First-principles data

PBEsol predicts that Pb3Hg2SSe4 (space group R3m) (on the lattice of Cd3Hg2SSe4) has a lowest optical phonon at the zone centre (negative if imaginary) of -40.51 cm⁻¹.
PBEsol gives TiZr3O8 (space group P-43m, #215) (+1.6% biaxial strain in the (001) plane, other dimensions held) a lowest optical phonon at the zone centre (negative if imaginary) of 116.5 cm⁻¹, a mean electronic relative permittivity of 5.854, a long-wavelength refractive index (mean over directions) of 2.419 and a birefringence (extraordinary less ordinary index) of 0.005.
PBEsol predicts that InY2RbS4 (space group P-6m2, #187) has a lowest optical phonon at the zone centre (negative if imaginary) of 42.72 cm⁻¹, a mean electronic relative permittivity of 6.559, a long-wavelength refractive index (mean over directions) of 2.561 and a birefringence (extraordinary less ordinary index) of -0.163.
SevenNet-l3i5+D3(BJ) (machine-learned potential) gives AlGa4AgSe8 (space group P-42m, #111) a lowest optical phonon at the zone centre (negative if imaginary) of 39.80 cm⁻¹.